Simulation summary

## Ga_Ta substitutional defect in amorphous Ta40W35Si25, mean over sites
PBEsol on r²SCAN geometries results
remark: not checked against measurements; a learned potential made the glass; only 2 sites gave a value
substitution energy relative to bulk Ga and bulk Ta: 0.85 eV

## Si-terminated (112) slab of tetragonal MoSi2 with Ir substituted at one Si site 4.4 Å below the surface
RPBE on rescaled rev-vdW-DF2 geometries results
remark: the same calculation in rev-vdW-DF2 missed its lab check on pure metals
formation energy of substitutional Ir on the Si site (referenced to the elemental solids): 2.56 eV

## Ta_Mo substitutional defect in amorphous Mo2C, mean over sites
PBEsol on r²SCAN geometries results
remark: not checked against measurements; a learned potential made the glass
substitution energy relative to bulk Ta and bulk Mo: -0.41 eV

## Pd substituting for one Si atom at a depth of 0.4 Å in Sc-terminated ScSi(010), axes c < a < b
rev-vdW-DF2 results
remark: this method missed its lab check on pure metals
formation energy of substitutional Pd on the Si site (referenced to the elemental solids): 0.29 eV